Calculated properties

Calculations on a Zn atom (neighbours O at 1.92, 1.96 and 2.15 Å; H at 1.61 Å; nearest metal Zn at 2.83 Å; 1.61 Å from the defect) at interstitial H (charge -1; as H on metal; nearest metals Zn at 1.6 Å, Zn at 1.7 Å, Zn at 2.9 Å, Zn at 3.1 Å and In at 3.3 Å) in amorphous InGaZnO4 of low density (5.53 g/cm³) with HSE06 ΔSCF on r2SCAN geometries (remark: not checked against measurements; a learned potential made the glass; usually not the lowest form at this charge; without the cell's charged background, about 0.2 eV higher per unit of positive charge) yield a Zn 2p BE shift vs. mean Zn BE of the defect-free film of -0.42 eV.